DFT results

NbOI2-type phase of monolayer NbOI2, coherent single-domain switching under -1% biaxial strain, lattice vectors fixed / r²SCAN+rVV10 (remark: not checked against measurements) / Eb for polarization reversal 0.70 meV per 8-atom cell